tetragonal CaAlSi [I4_1md, #109]
functional: GGA-PBEsol
remark: without LO-TO splitting
highest Γ-point phonon frequency: 434 1/cm

rhombohedral SrTiBr6 [R-3m, #166]
functional: PET-MAD-S 1.6 (machine-learned potential)
remark: without LO-TO splitting
highest Γ-point phonon frequency: 261 1/cm

dolomite-type SrMgC2O6
functional: r2SCAN+D4
remark: without LO-TO splitting
highest Γ-point phonon frequency: 1458 1/cm

trigonal CaZn2Se3 [P3m1, #156]
functional: GGA-PBEsol
remark: without LO-TO splitting
highest Γ-point phonon frequency: 265 1/cm

Sc2S3 [R-3c], -0.8% biaxial strain in the (11-20) plane
functional: r²SCAN
remark: without LO-TO splitting
highest Γ-point phonon frequency: 353 1/cm

LuNi4In [F-43m]
functional: HSE
remark: without LO-TO splitting
highest Γ-point phonon frequency: 311 1/cm

orthorhombic YSeI [Pmmn, #59]
functional: optB88-vdW
remark: without LO-TO splitting
highest Γ-point phonon frequency: 197 1/cm

monoclinic YAgSe2 [C2/m, #12], (010)-plane biaxial strain: -0.5%
functional: r²SCAN
remark: without LO-TO splitting
highest Γ-point phonon frequency: 205 1/cm

hexagonal LaScO3 [P-6m2, #187]
functional: GGA-PBEsol
remark: without LO-TO splitting
highest Γ-point phonon frequency: 648 1/cm

monoclinic KGaSe2 [C2/c, #15]
functional: GGA-PBEsol
remark: without LO-TO splitting
highest Γ-point phonon frequency: 280 1/cm

Ag2Cu2TiTe4 [I-42m], -1.5% biaxial strain in the (001) plane
functional: PET-MAD-S 1.6 (machine-learned potential)
remark: without LO-TO splitting
highest Γ-point phonon frequency: 269 1/cm

hexagonal Co3Si [P6_3/mmc, #194], +2.4% strain along the [0001] axis, no transverse cell relaxation
functional: r²SCAN
remark: without LO-TO splitting
highest Γ-point phonon frequency: 350 1/cm